{"formula": "RuRhCo", "sg": "P3m1", "case": "neutral Rh-on-Ru antisite, 27-atom cell, from the pure elements", "xc": "HSE06 hybrid DFT", "remark": "doubtful: it includes the strain energy of another functional's geometry", "formation energy E_f [eV]": -0.42}
{"formula": "trigonal S2 Se1 Te1 Zn4", "sg": "P3m1", "case": "neutral antisite Se on the S sublattice (site 2 of 4), 48-atom supercell, elemental reference states", "xc": "DFT (PBEsol)", "formation energy E_f [eV]": 0.22}
{"formula": "rhombohedral C1 Ga1 Hf2", "sg": "R-3m", "case": "neutral Hf vacancy defect, 28-atom supercell, elemental reference states", "xc": "PET-OMat-S (machine-learned potential)", "formation energy E_f [eV]": 4.63}
{"formula": "hexagonal Ba4 Cu1 Mg2 Rh1", "sg": "P-6m2", "case": "neutral antisite Rh on the Mg sublattice (next to 3 Rh), 32-atom supercell, elemental reference states", "xc": "r2SCAN meta-GGA", "remark": "doubtful", "formation energy E_f [eV]": 0.15}
{"formula": "MgY3Zn4", "sg": "R-3m", "case": "neutral Y-on-Mg antisite, 32-atom cell, from the pure elements", "xc": "PET-MAD-S 1.6 (machine-learned potential)", "formation energy E_f [eV]": -0.12}
{"formula": "Cs2Li2HfSe4", "sg": "C222", "case": "neutral O interstitial, 36-atom cell, from the pure elements", "xc": "TM", "remark": "doubtful: it includes the strain energy of another functional's geometry", "formation energy E_f [eV]": -1.59}
{"formula": "Y2Ir4Ge3Si", "sg": "P-4m2", "case": "neutral Ir vacancy (site 3 of 3), 30-atom cell, from the pure elements", "xc": "HSE06 hybrid DFT", "remark": "doubtful: it includes the strain energy of another functional's geometry", "formation energy E_f [eV]": 1.79}
{"formula": "monoclinic Pt4 Si3 Sr2", "sg": "C2", "case": "neutral antisite Pt on the Si sublattice (5-fold site), 36-atom supercell, elemental reference states", "xc": "HSE06 hybrid DFT", "remark": "doubtful: it includes the strain energy of another functional's geometry", "formation energy E_f [eV]": 0.54}
{"formula": "triclinic As1 Pd3", "sg": "P1", "case": "neutral antisite As on the Pd sublattice (14-fold site), 32-atom cell, Pd-rich growth conditions", "xc": "r²SCAN+rVV10", "remark": "doubtful: it includes the strain energy of another functional's geometry", "formation energy E_f [eV]": 2.92}
{"formula": "monoclinic Al1 Ga1 In2 Sb4", "sg": "Pm", "case": "neutral Sb vacancy defect (site 7 of 8), 32-atom supercell, elemental reference states", "xc": "DFT (PBEsol)", "formation energy E_f [eV]": 1.99}
{"formula": "hexagonal Al6 Ca1 Pd4", "sg": "P-6m2", "case": "neutral Pd interstitial, 33-atom supercell, elemental reference states", "xc": "r²SCAN+rVV10", "remark": "doubtful: it includes the strain energy of another functional's geometry", "formation energy E_f [eV]": 0.37}
{"formula": "AgS2", "sg": "Pa-3", "case": "neutral S vacancy, 24-atom cell, S-rich", "xc": "r²SCAN+D4", "formation energy E_f [eV]": 1.40}
{"formula": "trigonal Mo2 Se5 Ta2 Te3", "sg": "P3m1", "case": "neutral Ta interstitial, 36-atom supercell, elemental reference states", "xc": "r²SCAN+rVV10", "remark": "doubtful: the cells may differ in a second way, such as a distortion that only some of them made, so their differences needn't come from the stated change", "formation energy E_f [eV]": 1.70}
{"formula": "tetragonal Mg1 Nb1 Pt2", "sg": "P4/mmm", "case": "neutral interstitial H atom, 32-atom supercell, elemental reference states", "xc": "MACE-MPA-0 (machine-learned potential)", "formation energy E_f [eV]": 0.14}
{"formula": "monoclinic As1 Ga7 In1 P7", "sg": "Cm", "case": "neutral antisite P on the Ga sublattice (site 3 of 4), 32-atom supercell, elemental reference states", "xc": "HSE06 hybrid DFT", "remark": "doubtful: it includes the strain energy of another functional's geometry", "formation energy E_f [eV]": 3.16}
{"formula": "tetragonal Sc3 Y5", "sg": "P4mm", "case": "neutral Y interstitial, 32-atom cell, Y-rich growth conditions", "xc": "MACE-MPA-0 (machine-learned potential)", "formation energy E_f [eV]": 1.61}
{"formula": "tetragonal Cs1 Li2 Rb1 Se2", "sg": "P4mm", "case": "neutral Se vacancy defect (site 2 of 2), 48-atom supercell, elemental reference states", "xc": "r²SCAN+SOC", "remark": "doubtful: it includes the strain energy of another functional's geometry", "formation energy E_f [eV]": 5.01}
{"formula": "orthorhombic Ni1 Ru6 Ta5", "sg": "Immm", "case": "neutral Ru vacancy defect (next to 1 Ni, 5 Ru and 7 Ta), 24-atom supercell, elemental reference states", "xc": "r2SCAN meta-GGA", "formation energy E_f [eV]": 1.92}
{"formula": "trigonal Al6 Co1 Cu2 Ru1", "sg": "P3m1", "case": "neutral interstitial H atom, 30-atom supercell, elemental reference states", "xc": "DFT-LDA", "remark": "doubtful: it includes the strain energy of another functional's geometry", "formation energy E_f [eV]": -0.25}
{"formula": "tetragonal Al8 Fe4 Sc1", "sg": "I4/mmm", "case": "neutral Al vacancy defect (14-fold site), 26-atom supercell, elemental reference states", "xc": "DFT (PBEsol)", "formation energy E_f [eV]": 2.55}
{"formula": "rhombohedral Al1 As1 Ga6 P6", "sg": "R3m", "case": "neutral Ga vacancy defect (site 4 of 6), 42-atom supercell, elemental reference states", "xc": "DFT-LDA", "remark": "doubtful: it includes the strain energy of another functional's geometry", "formation energy E_f [eV]": 3.24}
{"formula": "trigonal Al3 As2 Ga1 P2", "sg": "P3m1", "case": "neutral antisite As on the P sublattice (next to 4 Al), 32-atom supercell, elemental reference states", "xc": "WC", "remark": "doubtful: it includes the strain energy of another functional's geometry", "formation energy E_f [eV]": 0.31}
{"formula": "triclinic Cd6 Pb2 Se5 Te3", "sg": "P1", "case": "neutral Te vacancy defect (site 3 of 3), 32-atom supercell, elemental reference states", "xc": "r2SCAN meta-GGA", "formation energy E_f [eV]": 2.35}
{"formula": "CsKO2", "sg": "C2/c", "case": "neutral Cs vacancy, 32-atom cell, from the pure elements", "xc": "r2SCAN meta-GGA", "remark": "doubtful: the cell's symmetry or starting geometry may have kept it from a lower structure", "formation energy E_f [eV]": 2.40}
{"formula": "tetragonal La1 Mg1 Pd2 Zn1", "sg": "I-4m2", "case": "neutral antisite Zn on the Pd sublattice, 25-atom supercell, elemental reference states", "xc": "HSE06 hybrid DFT", "remark": "doubtful: it includes the strain energy of another functional's geometry", "formation energy E_f [eV]": 1.31}
{"formula": "tetragonal V3 W1", "sg": "P4/mmm", "case": "neutral W vacancy defect, 32-atom cell, W-rich growth conditions", "xc": "optB88-vdW", "remark": "doubtful: it includes the strain energy of another functional's geometry", "formation energy E_f [eV]": 2.92}
{"formula": "NaLi4NBr2", "sg": "R-3m", "case": "neutral Na vacancy, 32-atom cell, from the pure elements", "xc": "SCAN", "remark": "doubtful: it includes the strain energy of another functional's geometry", "formation energy E_f [eV]": 1.62}
{"formula": "triclinic Al4 Ga4 Mg5", "sg": "P-1", "case": "neutral Mg vacancy defect (4-fold site), 26-atom supercell, elemental reference states", "xc": "r2SCAN meta-GGA", "formation energy E_f [eV]": 1.26}
{"formula": "monoclinic Ba2 Cu2 Se5 Th1", "sg": "C2/m", "case": "neutral Th interstitial, 30-atom supercell, elemental reference states", "xc": "PET-OMat-S (machine-learned potential)", "formation energy E_f [eV]": 3.59}
{"formula": "tetragonal Bi2 Pd4 Sr1", "sg": "I4/mcm", "case": "neutral antisite Bi on the Pd sublattice, 28-atom supercell, elemental reference states", "xc": "DFT (PBEsol)", "formation energy E_f [eV]": 1.11}
{"formula": "Hg2Sb2O7", "sg": "Fd-3m", "case": "neutral O vacancy (2-fold site), 44-atom cell, from the pure elements", "xc": "optB88-vdW", "remark": "doubtful: it includes the strain energy of another functional's geometry", "formation energy E_f [eV]": 2.69}
{"formula": "trigonal Se2 Ta1 Te2 W1", "sg": "P3m1", "case": "neutral Ta vacancy defect (next to 3 Se and 3 Te), 36-atom supercell, elemental reference states", "xc": "rVV10", "formation energy E_f [eV]": 2.31}